InGaZnO4 in P2/m, Co on Ga's site, Ga and Zn ordered in rows, charge +1, spin 3/2, about Cs symmetry, nucleus: O with 1 Co at 1.86 Å, 2 Zn at 2.01 Å and 1 Ga at 2.16 Å, 1.86 Å from the atom with the most spin; r²SCAN on HSE06 geometries (remark: the ground state is unsure; the sign means little, as η is near 1); ¹⁷O quadrupole coupling constant -3.89 MHz
uncovered (111) face of rhodium, C atom (in CH3; bonded to 3 H, and to 3 Rh of the surface) of reacted ZnMe2 (split into CH3Zn (on Rh) and CH3 (on Rh)), coverage = 1.01/nm2; r²SCAN on r²SCAN+rVV10 geometries (remark: other products may be lower); atoms-in-molecules (AIM) charge on C in the ground state -0.36 e; Bader charge of C with the core hole (hole charge included) -1.16 e; core-hole-induced increase in the adsorbate's Bader electron count (overestimates CT) 0.74
Cu in Fm-3m, In-Pd pair (In on Cu's site and Pd on Cu's site), 108-site supercell, 3.53 Å apart, on lattice sites 3.57 Å apart, sharing 4 host neighbours; RPBE on rescaled r²SCAN geometries (remark: the same calculation in r2SCAN missed its lab check on indium's pairs in Cu and Ag); binding energy E_b (positive values indicate an attractive interaction) 0.038 eV
gaseous Se(OH)(OMe), name: hydroxo(methoxo)selenium; binary-encounter-Bethe (BEB) theory on Hartree-Fock orbitals with an ωB97M-V threshold (remark: not checked against measurements); total EI cross section (10 eV) 0.221 Å²; total EI cross section (12 eV) 0.632 Å²; total EI cross section (15 eV) 1.43 Å²; total EI cross section (20 eV) 3.25 Å²; total EI cross section (30 eV) 6.22 Å²; total EI cross section (50 eV) 8.86 Å²
α-cristobalite SiO2(101) surface with 4.9 single silanol groups per nm², band of the antisymmetric Si-O stretch of O bonded to two Si (one mode per cell) at the reacting site after the step O-SiH3* + H2O → O-SiH2(OH)* + H2 (earlier: SiH3(NiPr2) binds at O-H and loses NiPr2 as HNiPr2), computational cell 1.6 nm² in area; GGA-PBEsol (remark: not checked against measurements; the product may have lower forms; rough, from few k-points); integrated IR absorption intensity per cell, summed over both in-plane polarisations 46 km/mol
a-TiO2, one Ar atom, saddle-point configuration at one amorphous cell's bottleneck, nearest atom 1.37 Å from the bottleneck center in the gas-free matrix, minimum penetrant–matrix distance Ar–O 2.49 Å; r²SCAN+rVV10 (remark: a learned potential made the glass; bonds of the glass change; what the saddle joins is unconfirmed; the barrier is only a lower bound for its path; a lower path may be missing; the top is approximate, as no saddle converged); highest harmonic frequency of the guest (host atoms fixed) 260 cm^-1; harmonic vibrational frequency of the guest's 2nd highest mode with the glass atoms frozen 170 cm^-1
monoclinic hafnium oxide, point defect Mo_Hf, M_tot = 1 μ_B at q = -3, M_tot = 0 μ_B at q = -4, metastable state at q = -3; HISS (remark: one charge is never the lowest (negative U); such values missed their lab check); vertical photoionisation energy for electron release from charge state -4 1.16 eV
individual molybdenum adatom on a two-monolayer pseudomorphic copper film on Ir(111); transition-state theory on PBEsol with r²SCAN+rVV10's prefactor (remark: not checked against measurements; the adatom is metastable, as it's lower once it enters or rearranges the surface; functionals disagree on its spin; the added element's arrangement is assumed); surface-diffusion hop rate per path, lowest-barrier direction, 25 °C 2.2e+06 s⁻¹; surface-diffusion hop rate per path, lowest-barrier direction, 100 °C 4e+07 s⁻¹; surface-diffusion hop rate per path, lowest-barrier direction, 250 °C 1.1e+09 s⁻¹; surface-diffusion hop rate per path, lowest-barrier direction, 400 °C 6.5e+09 s⁻¹
first intermediate in the aqueous cleavage of the Si-O bond of SiF3-OSiF3 (a cluster model of SiO2) by acid hydrolysis with H3O⁺, 3 further explicit waters, etchant at 1 mol/L, associative path; at this point: adduct; ωB97M-V/SMD//B3LYP-D4; Wiberg bond index of the Si–O bond to the leaving group 0.64; IAO partial charge of the central Si 2.07 e; leaving O atom charge (IAO) -1.02 e
amorphous Ga2O3, Ga atom (bonded to 5 O at 1.86 to 2.08 Å), non-defective cell, melt-quench realization 4; r²SCAN (remark: such values missed their lab check; a learned potential made the glass); ⁷¹Ga quadrupolar coupling constant C_Q 7.0 MHz; η_Q 0.86
adsorbate-free In2O3(111) (bixbyite), ligand transfer O* + BF3 → O-BF2* + F*, which hands F to a top In atom (originally bonded to 5 O), periodic surface cell, 1.78 nm² in area; rev-vdW-DF2//r²SCAN+rVV10 (remark: not checked against measurements; the ligand ends on another atom); energy of reaction, separated reactants to product -1.39 eV
interstitial H in amorphous In-Ga-Zn-O with an In:Ga:Zn atomic ratio of 2:2:1, number of atoms: 168, sample index: 8; r²SCAN + transition-state theory (remark: a learned potential made the glass; the activation energy is too high, to judge by measurements); activation energy of the defect diffusion coefficient, charge +1, 100–400 °C 1.25 eV; log10 of the diffusion prefactor in cm²/s (charge +1, 100 to 400 °C) -1.0
amorphous multicomponent oxide with In, Ga and Zn cations in a mole ratio of 3:1:1, O atom (bonded to 3 In and 1 Ga; 3.29 Å from the defect) at an O vacancy holding two H (charge +2; as one H on metal and a hydroxyl; the missing O was bonded to 2 In and 2 Zn; nearest metals In at 2.0 Å, Zn at 2.2 Å, In at 2.4 Å, Zn at 2.7 Å and Zn at 3.1 Å); r²SCAN (remark: such values missed their lab check; a learned potential made the glass); ¹⁷O quadrupolar coupling constant C_Q -1.33 MHz; η_Q 0.78
Ru(OH)/Ru(10-11); rev-vdW-DF2; q_Bader(ads) -0.08 e; ΔΦ upon adsorption (1 adsorbate per 0.93 nm²) -0.08 eV; highest harmonic vibrational frequency of the adsorbate 3644 cm^-1
gas-phase dissociative electron attachment e⁻ + TiCl(OEt) → TiCl⁻ + OEt; B2GP-PLYP-D3(BJ)//ωB97X-D3(BJ) (remark: not checked against measurements; a structure keeps a stray imaginary mode); thermochemical threshold at 0 K 3.82 eV
aqueous cleavage of the Si-N bond of Si(NHSiH3)3-NH2 (a cluster model of silicon nitride) by water (helped by NH4⁺), 3 additional explicit water molecules, 1 M etchant, associative mechanism; r²SCAN-D4/SMD//B3LYP-D4 (remark: this method missed its lab check; the change with temperature is unreliable; the vibrations don't confirm a saddle; ωB97M-V's Si-N barriers are far below those from measured etch rates); log10 k (Eyring, per bond, k in s⁻¹, 80 °C, 1 M etchant) 3.0
surface decomposition of SiBrCl* to SiCl* + Br* on the Si termination of TaSi2(10-12); r²SCAN+rVV10//rev-vdW-DF2 (remark: the same calculation in rev-vdW-DF2 missed its lab check); activation barrier relative to the adsorbed reactant 0.17 eV
amorphous AlOF, reaction Al(Me2amd)* + F* + H(Me2amd)(g) → Al(Me2amd)2* + HF(g) (Me2amd = N,N'-dimethylacetamidinate) at a top Al atom (originally bonded to 4 F and 2 O), 1.39 nm² cell of a rebuilt version of the surface; HSE06-D3(BJ)//r²SCAN+rVV10 (remark: not checked against measurements; a state may be metastable; one site of one small amorphous model); ΔE_uptake of the ligand 1.38 eV
amorphous multicomponent oxide with In, Ga and Zn cations in a mole ratio of 4:1:1, O atom (neighbours In at 2.19 Å (which has 6 O), In at 2.25 Å (6 O), In at 2.32 Å (5 O), In at 2.35 Å (5 O); 2.6 Å from the defect) at an O vacancy (charge +1; the missing O was bonded to 3 In; nearest metals In at 1.8 Å, In at 2.3 Å, In at 2.7 Å, In at 3.8 Å and In at 3.9 Å); r²SCAN (remark: a learned potential made the glass; it may ionize in a larger cell; this form is never the stable one in HSE06); N_s↑ − N_s↓ in the atom's PAW sphere 0.010 electrons; l = 1 projected spin population in the atom's PAW augmentation sphere 0.057 electrons
*CH3NCCH → *CH2NCCH + *H on the Al/Co-terminated CoAl(110) facet; optB88-vdW//rev-vdW-DF2 (remark: not checked against measurements); surface reaction energy ΔE, each adsorbate in its own cell -0.07 eV
gas-phase ion-pair formation e⁻ + HfH(NMe2)2 → HfH(NMe2)⁺ + NMe2⁻ + e⁻; r²SCAN-D4//ωB97X-D3(BJ) (remark: not checked against measurements); thermochemical threshold at 0 K 9.80 eV
POF3/Co(0001); optB88-vdW//rev-vdW-DF2 (remark: the same calculation in rev-vdW-DF2 missed its lab check; some starts fell apart, so it may be short-lived); E_ad (negative = bound) -0.40 eV; formation energy with H2O(g), PH3(g), HF(g) and H2(g) as reference species -2.32 eV
AsH2 + Br channel of gas-phase AsH2Br dissociation; r²SCAN-D4//ωB97X-D3(BJ) (remark: not checked against measurements); BDE at 0 K 2.62 eV
gaseous Ru(allyl)(CO)⁻, singlet, anion of: (allyl)(carbonyl)ruthenium; PBE0-D3(BJ)//ωB97X-D3(BJ) (remark: a ground state's spin is unsure); triplet energy relative to the singlet (without ZPE) 0.10 eV
Al-terminated θ-CuAl2(110) / 4 atomic planes of hcp Ru(0001) / Al-terminated θ-CuAl2(110) junction, from bottom to top, 1:3:1 cell coincidence, strain no more than 3.1%, close-packed rows aligned; r²SCAN (remark: an idealized interface); interlayer spacing (between the lower CuAl2 and the Ru) 1.77 Å; shortest Al-Ru nearest-neighbor distance between the bottom CuAl2 and the Ru film 2.45 Å; shortest Cu-Ru nearest-neighbor distance between the bottom CuAl2 and the Ru film 2.65 Å
Si in Fd-3m, interstitial H at the 90° Shockley partial, Burgers vector 1/6⟨112⟩, line along ⟨110⟩, glide plane (111), core structure: glide set, with the double-period reconstruction, one defect per 15.4 Å of line; HSE06 on r²SCAN geometries (remark: not checked against measurements); stable q (core site, E_F − E_V = E_g/2) 1 e; equilibrium charge state q in the bulk for E_F = E_VBM + E_g/2 1 e; charge transition level ε(+1/0) at the dislocation core, relative to the bulk VBM 0.64 eV; charge transition level ε(0/-1) at the dislocation core, relative to the bulk VBM 0.83 eV; Fermi level above the bulk VBM at which the defect in the bulk changes between charge states +1 and -1 0.81 eV
rutile TiO2 with 2 Ti replaced by Sc and 1 oxygen vacancy in a supercell of 8 formula units, Imm2 configuration, lowest in energy of those found, (001) film with biaxial strain η = 0%, axes in the ideal rutile setting, b ≥ a; GGA-PBEsol (remark: not checked against measurements); unit cell parameter a 4.650 Å; lattice constant b 4.650 Å; cell parameter along the c axis 3.045 Å; volume per f.u. 32.85 Å³; largest deviation of α, β or γ from 90° 3.8 °
amorphous multicomponent oxide with In, Ga and Zn cations in a mole ratio of 2:3:1, O atom (bonded to 1 In, 1 Ga and 1 Zn; to 1 In, 2 Ga and 1 Zn without the defect; 3.85 Å from the defect) at interstitial H (charge -1; as a hydroxyl; nearest metals Ga at 2.5 Å, Ga at 2.6 Å, Ga at 2.6 Å, In at 2.9 Å and In at 2.9 Å); r²SCAN (remark: such values missed their lab check; a learned potential made the glass; it may ionize in a larger cell; metals trap two of the electrons, and in HSE06 such forms are almost never as stable as charge +1; the sign means little, as η is near 1); ¹⁷O quadrupolar coupling constant C_Q -5.07 MHz; η_Q 0.91
wurtzite Al0.67Sc0.33N with substitutional Mg (2.08% of cations) and substitutional O (2.08% of anions), zero external stress, random alloy modelled by one Al31Sc16MgN47O SQS; GGA-PBEsol; open-circuit LA velocity along c, v_L^D 8.40 km s⁻¹
sapphire (alumina), Ga_Al–v_O pair, charge +2, atom: O with 1 Ga at 1.89 Å and 3 Al at 1.90 to 2.00 Å, 1.9 Å from the defect; r²SCAN ΔSCF (remark: such values missed their lab check); O 1s core-level shift relative to the perfect crystal 1.10 eV; initial-state O 1s binding-energy shift with respect to the pristine crystal 1.47 eV; ΔE_B(O 1s) due to final-state effects (vs. the pristine host) -0.37 eV
Si–O bond-breaking reaction of Si(OH)2F-OSi(OH)3 (SiO2 cluster model) in water with NH2OH as the O-nucleophile, 3 additional explicit water molecules, 1 M etchant, associative mechanism; ωB97M-V/C-PCM//B3LYP-D4 (remark: this method missed its lab check; the change with temperature is unreliable); log10 k (Eyring, per bond, k in s⁻¹, 80 °C, 1 M etchant) -0.1
amorphous indium gallium oxide with an atomic In:Ga ratio of 1:5, O atom (bonded to 3 Ga; 2.86 Å from the defect) at an O vacancy holding one H (charge +1; as H on metal; the missing O was bonded to 1 In and 3 Ga; nearest metals Ga at 2.0 Å, In at 2.3 Å, Ga at 2.4 Å, Ga at 2.9 Å and In at 3.6 Å); LAK on r²SCAN geometries (remark: such values missed their lab check; a learned potential made the glass); ¹⁷O quadrupolar coupling constant C_Q 5.41 MHz